Computed values

Compound & Symmetry & System & Functional & Remark & Result \\
\hline
KTlO2 & R-3m & - & HSE06 hybrid DFT & - & calculated widest band gap in the vicinity of the Fermi level 2.114 eV; calculated HOMO-LUMO gap 2.114 eV \\
FeTi2Si2 & P4/mbm & (100) surface, 12.0 Å film & r²SCAN+rVV10 & doubtful & surface energy γ 2.65 J/m2 \\
ZrIrAs & P31m & - & r²SCAN+rVV10 & - & DOS within ~0.4 eV of EF 0.557 states/eV per atom \\
Ta4Al5 & I4/mmm & neutral H interstitial, 27-atom cell & r2SCAN meta-GGA & - & DOS within ~0.4 eV of EF 0.381 states/eV per atom \\
honeycomb Li2IrO3(010) & - & 8.4 Å film & HISS+SOC & doubtful: this k-mesh is coarse for a metal & CBM depth below vacuum 5.45 eV \\
CoGa2 & P4/mmm & - & PET-OMat-S (machine-learned potential) & - & average volume per atom 15.2 Å3/atom \\
IrPdSi2(010) & P2_1/m & 10.5 Å film & optB88-vdW & doubtful: it includes the strain energy of another functional's geometry & surface energy γ 2.07 J/m2 \\
NbNi2Si2 & I4/mmm & aluminum at the nickel position (AlNi), 1 in 10 & TM & - & DOS within ~0.4 eV of EF 0.416 states/eV per atom \\